Zr24RuW7N48 (Cm, monoclinic), species: N2, start: crystal; r2SCAN (remark: the crystal is unstable); mean energy to give off all its N2 4.44 eV per molecule